tetragonal Nb$_3$CuAg intermetallic (space group I4mm, #107) by MS1 (remark: doubtful: it includes the strain energy of another functional's geometry) → energy of mixing from Nb3Cu2 and Nb3Ag2 in the I4/mmm structure 9.017 meV/atom